Simulation summary

Ag4AlAu (space group Cmmm), (010) slab, d_slab = 12.5 Å by r²SCAN+SOC (remark: doubtful: the k-mesh, or the interpolation on it, may be too coarse) -> electron work function 4.32 eV
LaRhGe (space group I41md), (110) surface, 6.1 Å film by HSE06 -> electron work function 2.42 eV